Computed values

DFT-r2SCAN gives SrPtBi (F4̄3m) a smallest principal plasma frequency ħω_p of 3.88 eV, an E_p,mid/E_p,max of the three principal plasma energies of 1, a solar absorptivity of a planar surface of 55 %, a visible light transmittance of a film 10 nm thick of 34 %, a plasmonic quality factor −ε_1/ε_2 at 633 nm of 0.00 and a spectral reflectance at 633 nm of 33 %.
DFT-r2SCAN predicts that Sr₂Te₅Cl₂ (Cmcm) has a smallest principal plasma frequency ħω_p of 0.01 eV, an E_p,mid/E_p,max of the three principal plasma energies of 0.99, a solar absorptivity of a planar surface of 34 %, a visible light transmittance of a film 10 nm thick of 76 %, a plasmonic quality factor −ε_1/ε_2 at 633 nm of 5.37 and a spectral reflectance at 633 nm of 68 %.